First-principles data

Q: What does RPBE on r2SCAN geometries give for lithium diffusing by the vacancy mechanism in Ni₂Al₃ (P3̄m1, No. 164) (Al-site substitutional–vacancy pair, vacancy also on the Al site) (remark: not checked against measurements; the host rearranges differently round the pair and the lone vacancy; in the lowest pair an atom of Ni has filled the Al vacancy and left its own site empty)?
A: The solute-vacancy binding energy (positive if they attract) is 0.10 eV.

Task: estimate the r2SCAN+rVV10//rev-vdW-DF2 result for O-precovered Ru(0001) (11.8 O per nm²) with adsorbed HCHO (simulation cell of 1.02 nm² in the surface plane) (remark: the same calculation in rev-vdW-DF2 missed its lab check on clean surfaces).
Answer: adsorption energy (negative if bound) -0.78 eV and change in adsorption energy from the clean surface (positive if weaker) 0.83 eV

Task: estimate the r2SCAN molecular dynamics result for one impact of a neutral 50 eV Ar atom on reconstructed variant of F-bearing amorphous SiO₂ (normal incidence, on a line 0.81 Å from F at the top and 1.47 Å from Si 1.3 Å below the top, slab at 0 K, depth measured down from the highest host atom, negative above it) (remark: the total energy wasn't well conserved; one trajectory, not a mean; a learned potential made the glass).
Answer: kinetic energy of the slab (at 24.6 fs) 20.52 eV, kinetic energy of the slab (at 31.2 fs) 19.09 eV, kinetic energy of the slab (at 67.4 fs) 13.66 eV, kinetic energy of the slab (at 187.8 fs) 16.80 eV, kinetic energy of the slab (at 421.1 fs) 11.29 eV and kinetic energy of the slab (at 670.5 fs) 5.81 eV

Q: What does harmonic transition-state theory on optB88-vdW//rev-vdW-DF2 give for the elementary step SiH₃CH₃* → SiH₂CH₃* + H* on the Co/Si-terminated CoSi(100) surface precovered by 3.2 Me-amd nm⁻² (1.56 nm² cell, Me-amd: N,N'-dimethylacetamidinate) (remark: the same calculation in rev-vdW-DF2 missed its lab check on clean surfaces' barriers; the layer has a lower arrangement that the search missed)?
A: The log10 of the reaction probability per collision from the gas (300 °C, if the layer doesn't block it) is -6.2.

Q: What does PBE0-D3(BJ)//ωB97X-D3(BJ) give for the gas-phase dissociation Se(OH)(OtBu) → Se(OtBu) + OH (remark: not checked against measurements)?
A: The bond dissociation energy at 0 K is 2.77 eV.

Q: What does r2SCAN give for sodium hopping between interstitial positions in GaSb-I (path: the lowest for long-range travel, charge +1) (remark: not checked against measurements)?
A: The lowest principal value of the saddle's elastic dipole less the ground state's orientation average (positive if it expands the crystal) is -2.1 eV, the middle principal value of the saddle's elastic dipole less the ground state's orientation average (positive if it expands the crystal) is 4.2 eV and the highest principal value of the saddle's elastic dipole less the ground state's orientation average (positive if it expands the crystal) is 4.2 eV.

Q: What does rev-vdW-DF2 give for the surface reaction CHCCHCHC_ads → CHCHC_ads + CHC_ads over Ir(100) (remark: not checked against measurements)?
A: The reaction energy (each species adsorbed separately) is 0.35 eV.

Q: What does HSE06 give for substitutional ruthenium on the aluminum site (Ru_Al) in Ga₃AlP₄ (P4̄3m, No. 215) (atomically ordered alloy)?
A: The distance from the Ru atom to its nearest neighbour, P (charge +1) is 2.27 Å, the displacement of the Ru atom from the lattice site (charge +1) is 0.01 Å, the distance from the Ru atom to its nearest neighbour, P (charge 0) is 2.28 Å, the displacement of the Ru atom from the lattice site (charge 0) is 0.12 Å, the distance from the Ru atom to its nearest neighbour, P (charge -2) is 2.31 Å and the displacement of the Ru atom from the lattice site (charge -2) is 0.01 Å.

Q: What does r2SCAN+rVV10 give for the reaction Hf* + 4 F* + 4 SiI4(g) → HfI4(g) + 4 SiFI3(g) at the added Hf atom (originally bonded to 6 F) on HfF₄(100) with a single HfF₄ unit added (lateral cell area of 1.52 nm²) (remark: this method missed its lab check on which materials etch)?
A: The overall reaction energy per atom removed is 1.14 eV.

Task: estimate the LAK on r2SCAN geometries result for a Zn atom (neighbours O at 1.92, 1.96, 1.98 and 2.04 Å; nearest metal Ga at 3.25 Å; 3.1 Å from the defect) at interstitial H (charge +1; as a hydroxyl; nearest metals Zn at 2.4 Å, In at 2.7 Å, In at 2.7 Å, In at 2.8 Å and Zn at 2.9 Å) in amorphous In-Ga-Zn oxide (In:Ga:Zn = 2:1:2) (remark: such values missed their lab check; a learned potential made the glass).
Answer: quadrupole coupling C_Q of ⁶⁷Zn -13.6 MHz and field-gradient asymmetry η 0.18

Q: What does rev-vdW-DF2 give for SiH₂I₂(ads) → SiHI₂(ads) + H(ads) on Mo₃Si(110) (Si termination, I precoverage 5.9 nm⁻²) (simulation cell of 1.35 nm² in the surface plane) (remark: this method missed its lab check on clean surfaces' barriers; the layer rearranges into a higher form than its reference, and a lower one may exist; it binds differently on the clean surface)?
A: The energy of the transition state less that on the clean surface, both relative to the gas is 2.33 eV.

Task: estimate the RPBE//rev-vdW-DF2 result for MoOCl₄* + SiI₃* → MoOCl₃* + SiClI₃* over the Si-terminated (101̄1) surface of the hexagonal polymorph of MoSi₂ (remark: the surface itself rearranges; an adsorbate has partly split; the path may rise further; only an estimate, as no saddle converged; further bonds break past the saddle).
Answer: activation barrier from the separately adsorbed reactants 1.49 eV